DFT results

HSE06 gives pyrochlore La$_{2}$Ti$_{2}$O$_{7}$ a formation energy of -3.43 eV per atom.
r2SCAN predicts that LiMgPdSn-type VFeCoAl has a formation energy of -0.34 eV per atom.
r2SCAN predicts that orthorhombic V$_{4}$Ni$_{2}$P$_{3}$ (Amm2) has a formation energy of -0.83 eV per atom.
r2SCAN predicts that monoclinic Ba$_{8}$Pd$_{8}$Zn$_{8}$H (Cm) (ISPIN = 1) has a formation energy of -0.51 eV per atom.
revTPSS predicts that Ca3Pt3Ga (Cmcm) has a formation energy of -0.80 eV per atom.
r2SCAN gives Ni3Cu4Zn (P4/mmm) a formation energy of -0.02 eV per atom.
In the lab, MgMoO4 (C2/m) shows a formation enthalpy of -329.9 kcal/mol, or -2.384 eV/atom (298 K). r2SCAN+U predicts that wolframite-type MgMoO4 (P2/c) has a formation energy of -2.40 eV per atom.
r2SCAN gives monoclinic La$_{2}$MgIrO$_{6}$ (P2$_{1}$/c) a formation energy of -2.79 eV per atom.
r2SCAN gives orthorhombic Mn$_{5}$B$_{6}$ (Cmmm) a formation energy of -0.42 eV per atom.
r2SCAN predicts that orthorhombic Mg$_{3}$NiRh$_{2}$ (Cmmm) has a formation energy of -0.38 eV per atom.
r2SCAN+rVV10 gives tetragonal Zr$_{2}$GaSb$_{3}$ (P$\bar{4}$m2) a formation energy of -0.69 eV per atom.
r2SCAN predicts that Cu3Au-type VIr$_{3}$ has a formation energy of -0.54 eV per atom.
PBEsol gives cubic Sc$_{32}$SiSb$_{31}$ (Im$\bar{3}$m) a formation energy of -0.66 eV per atom.
r2SCAN+U gives tetragonal CrZrSbO$_{6}$ (P4$_{2}$nm) a formation energy of -2.57 eV per atom.
r2SCAN+rVV10 predicts that orthorhombic MgGa$_{2}$GeN$_{4}$ (Pmn2$_{1}$) has a formation energy of -0.74 eV per atom.
r2SCAN predicts that tetragonal Sr$_{3}$Ge$_{2}$O$_{7}$ (I4/mmm) (ISPIN = 1) has a formation energy of -2.58 eV per atom.